Simulation summary

Calculations on a complex of a Ta atom occupying a Hf lattice site and a Mg atom occupying a Hf lattice site in ordered Hf0.5Zr0.5O2 [Pc] (polar orthorhombic phase, Hf and Zr in alternate (001) planes, charge 0, spin 1/2, about C1 symmetry, nucleus: O with 2 Zr at 2.05 to 2.13 Å and 1 Hf at 2.15 Å, 2.8 Å from the atom with the most spin) with HSE06 yield a ¹⁷O hyperfine coupling (Axx + Ayy + Azz)/3 of -5.14 MHz, a ¹⁷O anisotropic hfi parameter (A∥ − a)/2 of -3.98 MHz, a CQ(¹⁷O) of 2.17 MHz, a quadrupole asymmetry parameter of 0.76, a spin-up minus spin-down electron count in the atom's Voronoi cell of 0.020 electrons and a l = 0 projected spin population in the atom's PAW sphere of 0.001 electrons. Calculations on a complex of a Si atom occupying a Hf lattice site and a F atom occupying an O lattice site in orthorhombic HfO2 [Pca21] (charge 0, spin 1/2, on the O site with 3 Hf at a mean 2.10 Å, about C1 symmetry, nucleus: O with 3 Hf at 2.09 to 2.16 Å, 2.51 Å from the atom with the most spin) with PBEsol on HSE06 geometries (remark: this charge is never the stable one; the electron may be partly the host's own) yield a ¹⁷O hyperfine coupling (Axx + Ayy + Azz)/3 of -33.2 MHz, a ¹⁷O anisotropic hfi parameter (A∥ − a)/2 of -4.59 MHz, a CQ(¹⁷O) of 1.17 MHz and a spin-up minus spin-down electron count in the atom's Voronoi cell of 0.045 electrons.